Computed values

Ca2ScCu4Ge3 in P-4m2 was studied in SCAN+rVV10, where its mean density of states in a window of roughly ±0.2 eV centred on EF equals 0.395 states/eV per atom. Within LDA, MgAuP in P63/mmc is found to have a mean density of states in a window of roughly ±0.2 eV centred on EF of 0.205 states/eV per atom. ZrRh4Ga3 in R-3m (+1% isotropic strain within the (0001) plane) was studied in BEEF-vdW, where its mean density of states in a window of roughly ±0.2 eV centred on EF equals 0.588 states/eV per atom. Fe2Co3Pt in P-3m1 (ε_[0001] = +2.4%, uniaxial) was studied in PBEsol, where its mean density of states in a window of roughly ±0.2 eV centred on EF equals 0.817 states/eV per atom, its spin polarisation of the electronic states near the Fermi level equals -53.53 %, its maximum site-projected spin moment equals 2.658 μ_B, its strain energy equals 7.226 meV per atom and its uniaxial stress (+ tensile, − compressive) equals 8.304 GPa. indium(I) selenide (In2Se) in C2/m was studied in PBEsol, where its mean density of states in a window of roughly ±0.2 eV centred on EF equals 0.179 states/eV per atom and its E − E(Pnnm) equals -47.09 meV per atom. Within LDA, ZrPdSi in P-62m is found to have a mean density of states in a window of roughly ±0.2 eV centred on EF of 0.446 states/eV per atom. Within rMS-RPBEl, Mn3O in P6_322 (remark: not the ground state) is found to have a mean density of states in a window of roughly ±0.2 eV centred on EF of 0.753 states/eV per atom, a spin polarisation of the electronic states near the Fermi level of -35.82 % and a maximum site-projected spin moment of 3.819 μ_B. PdV2S2Se4 in C2/m was studied in r²SCAN, where its mean density of states in a window of roughly ±0.2 eV centred on EF equals 0.259 states/eV per atom. Ta4Pd in I4/m was studied in PBEsol, where its mean density of states in a window of roughly ±0.2 eV centred on EF equals 0.869 states/eV per atom. CuTiNS in R-3m (keeping the CuHfNS lattice) was studied in r²SCAN, where its mean density of states in a window of roughly ±0.2 eV centred on EF equals 0.270 states/eV per atom. Within LAK, Y4LuP5 in I4/m is found to have a mean density of states in a window of roughly ±0.2 eV centred on EF of 0.049 states/eV per atom. La2Pt2SiGe3 in Amm2 (+1.5% uniaxial strain along [001]) was studied in PBEsol, where its mean density of states in a window of roughly ±0.2 eV centred on EF equals 0.363 states/eV per atom and its uniaxial stress (+ tensile, − compressive) equals 1.591 GPa.